When Ba2PoF2 [I4/mmm] is calculated with r2SCAN+rVV10, the density of states effective mass for electrons is 0.64 m₀, the effective density of states for electrons at T = 300 K is 1.3e+19 cm^-3, the energy separation between the two lowest conduction bands is 0.46 eV, the effective mass of holes is 0.74 m₀, the mh* (DOS) is 10 m₀ and the effective density of states in the valence band at 300 K is 8.2e+20 cm^-3. When Cs3NaIrO6 [R-3c] is calculated with r2SCAN, the density of states effective mass for electrons is 9.2 m₀, the effective density of states for electrons at T = 300 K is 7e+20 cm^-3, the spacing of the two lowest conduction bands in the spin channel of the CBM is 0.00 eV, the effective mass of holes is 12 m₀, the mh* (DOS) is 10 m₀ and the effective density of states in the valence band at 300 K is 8.1e+20 cm^-3. When Y2MgCoO6 [R-3] is calculated with r2SCAN+U, the density of states effective mass for electrons is 7.9 m₀, the effective density of states for electrons at T = 300 K is 5.6e+20 cm^-3, the spacing of the two lowest conduction bands in the spin channel of the CBM is 0.53 eV, the effective mass of holes is 1.5 m₀, the mh* (DOS) is 1.9 m₀ and the effective density of states in the valence band at 300 K is 6.5e+19 cm^-3. We ran r2SCAN+rVV10 on Na2ScSbSe4 [P2/m] and found that its density of states effective mass for electrons is 1.7 m₀, its effective density of states for electrons at T = 300 K is 5.8e+19 cm^-3, its energy separation between the two lowest conduction bands is 0.06 eV, its effective mass of holes is 0.63 m₀, its mh* (DOS) is 1.4 m₀ and its effective density of states in the valence band at 300 K is 4.2e+19 cm^-3. We ran r2SCAN on NaBS2O8 [No. 13] and found that its density of states effective mass for electrons is 0.59 m₀, its effective density of states for electrons at T = 300 K is 1.2e+19 cm^-3, its energy separation between the two lowest conduction bands is 1.27 eV, its effective mass of holes is 5.5 m₀, its mh* (DOS) is 4.7 m₀ and its effective density of states in the valence band at 300 K is 2.5e+20 cm^-3. We ran r2SCAN+U on CuMgMn4O8 [No. 1] and found that its density of states effective mass for electrons is 0.56 m₀, its effective density of states for electrons at T = 300 K is 1e+19 cm^-3, its spacing of the two lowest conduction bands in the spin channel of the CBM is 1.12 eV, its separation between Ec↑ and Ec↓ is 0.82 eV, its effective mass of holes is 3.3 m₀ and its mh* (DOS) is 3.7 m₀. We ran r2SCAN+rVV10 on ordered Mg0.5Cd0.5Br2 [No. 166] and found that its density of states effective mass for electrons is 0.37 m₀, its effective density of states for electrons at T = 300 K is 5.5e+18 cm^-3, its energy separation between the two lowest conduction bands is 1.55 eV, its effective mass of holes is 3.3 m₀, its mh* (DOS) is 6.8 m₀ and its effective density of states in the valence band at 300 K is 4.4e+20 cm^-3. We ran r2SCAN+rVV10 on KAgS2 [No. 15] and found that its density of states effective mass for electrons is 1.1 m₀, its effective density of states for electrons at T = 300 K is 3e+19 cm^-3, its energy separation between the two lowest conduction bands is 0.74 eV, its effective mass of holes is 0.85 m₀, its mh* (DOS) is 1.4 m₀ and its effective density of states in the valence band at 300 K is 4.1e+19 cm^-3.